DFT results

Formula; Symmetry; System; Method; Remark; ¹⁷⁷Hf principal hyperfine coupling constant (smallest in magnitude) [MHz]; Principal component of A(¹⁷⁷Hf) with the second-largest magnitude [MHz]; Largest-magnitude principal value of the ¹⁷⁷Hf hyperfine tensor [MHz]
monoclinic hafnium oxide; P2_1/c; (Y_Hf + Nb_Hf) complex, charge -1, spin 1/2, about C1 symmetry, nucleus: Hf with 7 O at 2.06 to 2.25 Å, 3.44 Å from the atom with the most spin; DFT-HSE06; "hardly checked against measurements for such a metal; the isotropic part lacks core polarization"; 7.41; 7.82; 8.06